| Formula | Theory | Remark | log10 of the forward rate coefficient in s⁻¹ at 200 °C | log10 of the forward rate coefficient in s⁻¹ at 300 °C | log10 of the forward rate coefficient in s⁻¹ at 400 °C | log10 of the reverse rate coefficient in s⁻¹ per surface site at 300 °C, for unit coverages of the reacting species |
|---|---|---|---|---|---|---|
| the reaction CHCNCH* → CHNC* + CH* on Ru(10-11) | harmonic transition-state theory on optB88-vdW//rev-vdW-DF2 | the same calculation in rev-vdW-DF2 missed its lab check on barriers | 5.2 | 6.6 | 7.6 | -0.9 |